Q: What does HSE06 give for BaAu3Si (R3m, rhombohedral) (remark: without LO-TO splitting)?
A: The highest zone-center phonon is 302 cm⁻¹.

Task: estimate the rev-vdW-DF2 result for SrPb5Te6 (C2/m, monoclinic) (remark: doubtful: it includes the strain energy of another functional's geometry).
Answer: formation energy -0.62 eV per atom

Task: estimate the LDA result for TiSi (P4/mmm, tetragonal) (in the TiAl lattice).
Answer: density of states within about 0.2 eV of the Fermi level 0.573 states/eV per atom

Q: What does SCAN+rVV10 give for Cs3H2F (Immm, orthorhombic)?
A: The theoretical band gap is 3.06 eV.